SnGe3Se3Te (Pm) (+2.25% shear strain between [010] and [100]) was studied in DFT (LDA), where its strain energy per atom equals 1.596 meV per atom and its stress in shear equals 0.948 GPa.

monoclinic GaAl6NAs6 (Cm) (-2.4% axial strain in the [100] direction) was studied in DFT (PBEsol), where its strain energy per atom equals 2.467 meV per atom and its σ (uniaxial, tension positive) equals -1.546 GPa.

monoclinic Ag2HfS2Se (C2/m) (+2% axial strain in the [010] direction) was studied in PET-OMat-S (machine-learned potential), where its strain energy per atom equals 1.662 meV per atom and its σ (uniaxial, tension positive) equals 1.114 GPa.

Within vdW-DF2, monoclinic In8Al2P8BiSb (Pm) (under biaxial strain of +1% in the (010) plane) is found to have a strain energy per atom of 1.699 meV per atom and an avg. in-plane stress (+ = tension) of 0.918 GPa.

orthorhombic CuBi (Pmma) (under biaxial strain of +1% in the (001) plane) was studied in r2SCAN+D3(BJ), where its strain energy per atom equals 2.003 meV per atom and its avg. in-plane stress (+ = tension) equals 1.585 GPa.

Within rVV10, C7H6FN3O4S2 (P1) (+2.4% biaxial strain in the (001) plane, other dimensions held) is found to have a strain energy per atom of 1.265 meV per atom and an avg. in-plane stress (+ = tension) of 0.637 GPa.

Within DFT (PBEsol), cubic Sr3CaSe4 (Pm-3m) ([110]–[001] shear strain: +3.38%) is found to have a strain energy per atom of 2.282 meV per atom and a stress in shear of 0.754 GPa.

tetragonal Cd2GeSiN4 (I-42m) (under biaxial strain of +1.5% in the (001) plane) was studied in PET-OMAD-S (machine-learned potential), where its strain energy per atom equals 4.123 meV per atom and its avg. in-plane stress (+ = tension) equals 3.471 GPa.

TiIr (P4/mmm) (-2.4% uniaxial strain along [001]) was studied in PET-OMat-S (machine-learned potential), where its strain energy per atom equals 5.667 meV per atom and its σ (uniaxial, tension positive) equals -4.855 GPa.

Within SevenNet-l3i5+D3(BJ) (machine-learned potential), cubic BaZrO3 (-3% (110) biaxial strain, out-of-plane dimension fixed) is found to have a strain energy per atom of 33.46 meV per atom and an avg. in-plane stress (+ = tension) of -12.64 GPa.

Within MACE-MPA-0 (machine-learned potential), trigonal YSc2S3 (P-3m1) (-1% axial strain in the [11-20] direction) is found to have a strain energy per atom of 0.618 meV per atom and a σ (uniaxial, tension positive) of -1.063 GPa.

Within PET-MAD-S 1.6 (machine-learned potential), Rh5Sn3 (Cmmm) (-3.6% biaxial strain in the (001) plane) is found to have a strain energy per atom of 30.16 meV per atom and an avg. in-plane stress (+ = tension) of -9.046 GPa.